formula & space group & system & method & remark & result \\
\hline
triclinic Sn$_{3}$ZnO$_{4}$ & P$\bar{1}$, #2 & - & MACE-MPA-0 (machine-learned potential) & doubtful: it relaxed to a cell whose proportions differ from the given one's by over 8% & formation energy -1.36 eV per atom \\
trigonal NbReSi & P31m, #157 & neutral vacancy on the silicon sublattice (VSi) (6-fold site), periodic cell with 27 atoms & LAK & - & density of states within about 0.4 eV of the Fermi level 0.338 states/eV per atom \\